Simulation summary

amorphous InGaZnO4 with a low mass density of 5.24 g cm⁻³, O atom (bonded to 2 In and 1 Zn; 3.81 Å from the defect) at interstitial H (charge +1; as a hydroxyl; nearest metals Ga at 2.5 Å, Ga at 2.6 Å, Zn at 2.6 Å, In at 2.7 Å and Ga at 2.9 Å) / DFT (r2SCAN) (remark: such values missed their lab check; a learned potential made the glass) / C_Q(¹⁷O): 4.12 MHz / quadrupolar asymmetry: 0.70
non-crystalline In–Ga–Zn oxide with [In]:[Ga]:[Zn] = 1:1:4, O atom (bonded to 4 Zn at 1.93 to 1.99 Å), defect-free quenched configuration #4 / LAK on r2SCAN geometries (remark: such values missed their lab check; a learned potential made the glass) / C_Q(¹⁷O): -2.47 MHz
non-crystalline In–Ga–Zn oxide with [In]:[Ga]:[Zn] = 5:1:6, O atom (bonded to 3 In and 1 Zn; 2.56 Å from the defect) at an O vacancy holding two H (charge 0; as two H on metals; the missing O was bonded to 1 In, 1 Ga and 1 Zn; nearest metals Zn at 1.9 Å, Ga at 1.9 Å, In at 2.3 Å, Zn at 3.4 Å and Zn at 3.5 Å) / DFT (r2SCAN) (remark: such values missed their lab check; a learned potential made the glass) / C_Q(¹⁷O): -2.60 MHz / quadrupolar asymmetry: 0.27
amorphous Ga-Zn oxide (Ga:Zn = 1:1), O atom (bonded to 1 Ga and 2 Zn; 3.99 Å from the defect) at an O vacancy (charge +2; the missing O was bonded to 2 Ga and 1 Zn; nearest metals Ga at 1.9 Å, Ga at 2.0 Å, Zn at 2.2 Å, Zn at 3.1 Å and Ga at 3.2 Å) / HSE06 on r2SCAN geometries (remark: such values missed their lab check; a learned potential made the glass) / C_Q(¹⁷O): -3.85 MHz
amorphous In2O3, O atom (bonded to 4 In; 3.18 Å from the defect) at an O vacancy (charge +2; the missing O was bonded to 4 In; nearest metals In at 2.1 Å, In at 2.2 Å, In at 2.9 Å, In at 3.0 Å and In at 3.9 Å) / HSE06 on r2SCAN geometries (remark: such values missed their lab check; a learned potential made the glass) / C_Q(¹⁷O): -3.56 MHz
non-crystalline In–Ga–Zn oxide with [In]:[Ga]:[Zn] = 4:2:3, O atom (neighbours Zn at 1.95 Å (which has 5 O), In at 2.04 Å (5 O), In at 2.12 Å (6 O); 2.78 Å from the defect) at an O vacancy (charge 0; the missing O was bonded to 4 In; nearest metals In at 2.2 Å, In at 2.2 Å, In at 2.4 Å, In at 2.4 Å and In at 3.1 Å) / DFT (r2SCAN) (remark: such values missed their lab check; a learned potential made the glass) / C_Q(¹⁷O): 3.53 MHz / quadrupolar asymmetry: 0.69
non-crystalline In–Ga–Zn oxide with [In]:[Ga]:[Zn] = 1:1:2, O atom (bonded to 2 In and 1 Ga at 1.88 to 2.16 Å), defect-free quenched configuration #3 / DFT (r2SCAN) (remark: such values missed their lab check; a learned potential made the glass) / C_Q(¹⁷O): 3.29 MHz / quadrupolar asymmetry: 0.67
amorphous indium-zinc oxide (2:1 In:Zn), O atom (bonded to 3 In and 1 Zn; 3.63 Å from the defect) at interstitial H (charge -1; as a hydroxyl; nearest metals Zn at 2.2 Å, In at 2.6 Å, Zn at 2.9 Å, In at 3.1 Å and In at 3.1 Å) / DFT (r2SCAN) (remark: such values missed their lab check; a learned potential made the glass; the structure isn't a minimum in HSE06; it may ionize in a larger cell; metals trap two of the electrons, and in HSE06 such forms are almost never as stable as charge +1; includes a lasting rearrangement of the glass) / C_Q(¹⁷O): 0.64 MHz / quadrupolar asymmetry: 0.58
amorphous In-Ga-Zn oxide (In:Ga:Zn = 3:1:2), O atom (of a hydroxyl; neighbours Zn at 2.08 Å (which has 4 O), In at 2.24 Å (6 O), In at 2.24 Å (5 O); H at 0.971 Å; 0.97 Å from the defect) at interstitial H (charge -1; as a hydroxyl; nearest metals Zn at 2.4 Å, Zn at 2.4 Å, In at 2.6 Å, In at 2.7 Å and In at 2.9 Å) / DFT (r2SCAN) (remark: such values missed their lab check; a learned potential made the glass; the structure isn't a minimum in HSE06; it may ionize in a larger cell; metals trap two of the electrons, and in HSE06 such forms are almost never as stable as charge +1; includes a lasting rearrangement of the glass) / C_Q(¹⁷O): -6.17 MHz / quadrupolar asymmetry: 0.31
glassy Ga2O3, O atom (bonded to 3 Ga at 1.85 to 1.90 Å) (the higher in coupling of 2 such), defect-free quenched configuration #3 / DFT (r2SCAN) (remark: such values missed their lab check; a learned potential made the glass) / C_Q(¹⁷O): 5.25 MHz / quadrupolar asymmetry: 0.23
amorphous In-Ga-Zn oxide (In:Ga:Zn = 4:1:1), O atom (bonded to 3 In; 3.18 Å from the defect) at an O vacancy (charge +2; the missing O was bonded to 4 In; nearest metals In at 2.2 Å, In at 2.2 Å, In at 2.7 Å, In at 3.4 Å and In at 3.7 Å) / DFT (r2SCAN) (remark: such values missed their lab check; a learned potential made the glass; includes a lasting rearrangement of the glass) / C_Q(¹⁷O): 4.84 MHz / quadrupolar asymmetry: 0.37
amorphous In-Ga-Zn oxide (In:Ga:Zn = 3:1:1), O atom (bonded to 1 In and 2 Zn; 3.42 Å from the defect) at interstitial H (charge -1; as H on metal; nearest metals Zn at 1.7 Å, In at 1.9 Å, Zn at 2.5 Å, Ga at 3.0 Å and In at 3.1 Å) / HSE06 on r2SCAN geometries (remark: such values missed their lab check; a learned potential made the glass; usually not the lowest form at this charge) / C_Q(¹⁷O): 3.18 MHz
non-crystalline In–Ga–Zn oxide with [In]:[Ga]:[Zn] = 2:1:2, O atom (bonded to 2 In and 2 Zn; to 3 In and 1 Zn without the defect; 2.55 Å from the defect) at interstitial H (charge -1; as H on metal; nearest metals In at 1.8 Å, Zn at 1.8 Å, In at 3.0 Å, Zn at 3.1 Å and Zn at 3.2 Å) / HSE06 on r2SCAN geometries (remark: such values missed their lab check; a learned potential made the glass; usually not the lowest form at this charge) / C_Q(¹⁷O): -4.44 MHz
non-crystalline In–Ga–Zn oxide with [In]:[Ga]:[Zn] = 2:1:1, O atom (bonded to 2 Ga and 1 Zn at 1.85 to 2.06 Å), defect-free quenched configuration #1 / r2SCAN with semicore states (remark: such values missed their lab check; a learned potential made the glass) / C_Q(¹⁷O): 4.48 MHz
non-crystalline In–Ga–Zn oxide with [In]:[Ga]:[Zn] = 1:3:6, O atom (bonded to 1 Ga and 3 Zn; to 1 In, 1 Ga and 2 Zn without the defect; 3.60 Å from the defect) at interstitial H (charge -1; as a hydroxyl; nearest metals Zn at 2.4 Å, Zn at 2.5 Å, Zn at 2.6 Å, Ga at 2.6 Å and Zn at 3.0 Å) / DFT (r2SCAN) (remark: such values missed their lab check; a learned potential made the glass; metals trap two of the electrons, and in HSE06 such forms are almost never as stable as charge +1; includes a lasting rearrangement of the glass) / C_Q(¹⁷O): 1.34 MHz / quadrupolar asymmetry: 0.37
amorphous indium-gallium oxide (3:1 In:Ga), O atom (bonded to 3 In and 1 Ga at 1.88 to 2.34 Å), defect-free quenched configuration #4 / r2SCAN with semicore states (remark: such values missed their lab check; a learned potential made the glass) / C_Q(¹⁷O): -3.01 MHz
amorphous indium-zinc oxide (1:1 In:Zn), O atom (bonded to 1 In and 2 Zn at 1.87 to 2.10 Å), defect-free quenched configuration #4 / DFT (r2SCAN) (remark: such values missed their lab check; a learned potential made the glass) / C_Q(¹⁷O): 4.17 MHz / quadrupolar asymmetry: 0.70
non-crystalline In–Ga–Zn oxide with [In]:[Ga]:[Zn] = 1:2:1, O atom (bonded to 1 In, 1 Ga and 1 Zn; 3.50 Å from the defect) at interstitial H (charge -1; as a hydroxyl; nearest metals Zn at 2.5 Å, Zn at 2.5 Å, Zn at 2.5 Å, Ga at 3.2 Å and Ga at 3.2 Å) / LAK on r2SCAN geometries (remark: such values missed their lab check; a learned potential made the glass; metals trap two of the electrons, and in HSE06 such forms are almost never as stable as charge +1; includes a lasting rearrangement of the glass) / C_Q(¹⁷O): 4.51 MHz